PdSbAs (space group P213) | r2SCAN+rVV10 | density: 8.23 g/cm³ | cohesive energy: 3.78 eV/atom | states at Fermi level: 0.24 per eV per atom
SnCdCuAgSe4 (space group I-4) | DFT (r2SCAN) | density: 5.69 g/cm³ | energy above competing phases: 13 meV/atom | cohesive energy: 3.07 eV/atom